Crystal  Space group  System  Functional  Remark  Result
Ta2NbW3Mo6 (001)  #71  20.1 Å thin film  r²SCAN  -  average nearest-neighbor distance 2.720 Å; slab thickness between the outermost nuclei 17.95 Å; shortest interatomic distance 2.637 Å
Sc4PdNi2Zn (10-10)  #166  3.9 Å thin film  r²SCAN  -  average nearest-neighbor distance 2.545 Å; slab thickness between the outermost nuclei 3.175 Å; shortest interatomic distance 2.326 Å
Fe2Co3  -  film, in (0001) orientation,, slab thickness ca. 8 Å, Miller indices {111} in the underlying cubic lattice, Pd substitution at the outermost Co positions  GGA-PBEsol  -  average nearest-neighbor distance 2.371 Å; thickness between the outermost atoms 7.462 Å; distance from a substituted site to the nearest host atom in the film 2.470 Å
CaLa2Ni2  Cmmm  (100) surface, 4.1 Å film  r²SCAN  -  average nearest-neighbor distance 2.644 Å; slab thickness between the outermost nuclei 3.310 Å; shortest interatomic distance 2.411 Å
LaPdMnGe2  I-4m2  (100) surface, 6.4 Å film  GGA-PBEsol  -  average nearest-neighbor distance 2.582 Å; slab thickness between the outermost nuclei 4.420 Å; shortest interatomic distance 2.407 Å
Ni2AlP  P21/c  (010) surface, 13.6 Å film  r²SCAN  -  average nearest-neighbor distance 2.252 Å; slab thickness between the outermost nuclei 13.11 Å; shortest interatomic distance 2.143 Å
LaPt3Sb (100)  #107  8.3 Å thin film  r²SCAN  -  average nearest-neighbor distance 2.682 Å; slab thickness between the outermost nuclei 7.823 Å; shortest interatomic distance 2.542 Å
Pb5SSe3Te  Cm  (010) surface, 6.5 Å film  HSE  -  average nearest-neighbor distance 2.753 Å; slab thickness between the outermost nuclei 4.723 Å; shortest interatomic distance 2.499 Å
Nb2WS6  #12  freestanding sheet, 1-layer  r2SCAN+D3(BJ)  -  average nearest-neighbor distance 2.419 Å; thickness between the outermost atoms 3.214 Å; cell parameter a 3.359 Å; b-axis lattice constant 17.21 Å
AcAt3  -  (0001) film, about 12 Å thick, with Cl for the outermost At  GGA-PBEsol  -  average nearest-neighbor distance 3.219 Å; thickness between the outermost atoms 9.456 Å; distance from a substituted site to the nearest host atom in the film 2.991 Å
HfTa2Mn3  -  film, in (110) orientation,, ~9 Å thick, outermost Mn replaced by Re  GGA-PBEsol  -  average nearest-neighbor distance 2.624 Å; thickness between the outermost atoms 6.959 Å; distance from a substituted site to the nearest host atom in the film 2.609 Å
ScNb2O6 (001)  #14  5.7 Å thin film  r²SCAN  -  average nearest-neighbor distance 1.923 Å; slab thickness between the outermost nuclei 4.490 Å; shortest interatomic distance 1.809 Å
Ir2PdSi2 (100)  #127  7.0 Å thin film  r²SCAN  -  average nearest-neighbor distance 2.383 Å; slab thickness between the outermost nuclei 5.578 Å; shortest interatomic distance 2.353 Å
ordered W0.5Mo0.5Si0.5Ge1.5 (010)  #8  6.5 Å thin film  r²SCAN  -  average nearest-neighbor distance 2.574 Å; slab thickness between the outermost nuclei 5.128 Å; shortest interatomic distance 2.489 Å
orthorhombic YInO3 (100)  -  5.8 Å thin film  HSE  -  average nearest-neighbor distance 2.082 Å; slab thickness between the outermost nuclei 4.621 Å; shortest interatomic distance 2.052 Å
BaZrWN4 (100)  #11  10.9 Å thin film  HSE  -  average nearest-neighbor distance 1.979 Å; slab thickness between the outermost nuclei 10.19 Å; shortest interatomic distance 1.799 Å
Ag3SiTe4 (100)  #121  6.2 Å thin film  r²SCAN  -  average nearest-neighbor distance 2.577 Å; slab thickness between the outermost nuclei 6.362 Å; shortest interatomic distance 2.507 Å
SrLaIr2Ga2 (11-20)  #164  4.3 Å thin film  r²SCAN  -  average nearest-neighbor distance 2.643 Å; slab thickness between the outermost nuclei 3.108 Å; shortest interatomic distance 2.436 Å
TaPdZn2  P4/mmm  (110) surface, 4.1 Å film  r²SCAN  -  average nearest-neighbor distance 2.613 Å; slab thickness between the outermost nuclei 2.125 Å; shortest interatomic distance 2.582 Å
Sc2GeTe (11-20)  #160  9.9 Å thin film  GGA-PBEsol  -  average nearest-neighbor distance 2.687 Å; slab thickness between the outermost nuclei 8.237 Å; shortest interatomic distance 2.555 Å
Co2Cu2Al  I4/mmm  (001) surface, 14.2 Å film  GGA-PBEsol  -  average nearest-neighbor distance 2.424 Å; slab thickness between the outermost nuclei 12.73 Å; shortest interatomic distance 2.417 Å
Ta2Te2Se  #6  -  GGA-PBEsol  -  average nearest-neighbor distance 2.677 Å; b-axis lattice constant 3.453 Å; mean Se–neighbor distance (3 nearest neighbors) 2.616 Å; mean Te–neighbor distance (3 nearest neighbors) 2.783 Å
ordered PbSe0.8Te0.2 (100)  #71  8.7 Å thin film  r²SCAN  -  average nearest-neighbor distance 2.873 Å; slab thickness between the outermost nuclei 6.979 Å; shortest interatomic distance 2.842 Å
In2AlAs3  P-3m1  (10-10) surface, 16.9 Å film  GGA-PBEsol  -  average nearest-neighbor distance 2.633 Å; slab thickness between the outermost nuclei 15.82 Å; shortest interatomic distance 2.418 Å
La2PdGa  P4/mmm  (110) surface, 5.1 Å film  r²SCAN  -  average nearest-neighbor distance 2.887 Å; slab thickness between the outermost nuclei 2.830 Å; shortest interatomic distance 2.824 Å
Ti3Nb2Ru5  P4/mmm  (101) surface, 12.0 Å film  r²SCAN  -  average nearest-neighbor distance 2.576 Å; slab thickness between the outermost nuclei 11.38 Å; shortest interatomic distance 2.421 Å
In5As2Sb3  Imm2  (010) surface, 11.2 Å film  r²SCAN  -  average nearest-neighbor distance 2.703 Å; slab thickness between the outermost nuclei 9.587 Å; shortest interatomic distance 2.625 Å
LaZn4 (110)  #63  5.3 Å thin film  r²SCAN  -  average nearest-neighbor distance 2.578 Å; slab thickness between the outermost nuclei 2.963 Å; shortest interatomic distance 2.429 Å
TaCrN (10-10)  #157  13.1 Å thin film  r²SCAN  doubtful  average nearest-neighbor distance 2.003 Å; slab thickness between the outermost nuclei 11.89 Å; shortest interatomic distance 1.899 Å
AgF2 (101)  #140  8.6 Å thin film  r²SCAN  -  average nearest-neighbor distance 2.022 Å; slab thickness between the outermost nuclei 8.146 Å; shortest interatomic distance 1.965 Å
LaCo2As2 (101)  #139  3.7 Å thin film  GGA-PBEsol  -  average nearest-neighbor distance 2.376 Å; slab thickness between the outermost nuclei 2.855 Å; shortest interatomic distance 2.278 Å
MgAu4Zn2Al (10-10)  #166  3.9 Å thin film  r²SCAN  -  average nearest-neighbor distance 2.652 Å; slab thickness between the outermost nuclei 3.251 Å; shortest interatomic distance 2.533 Å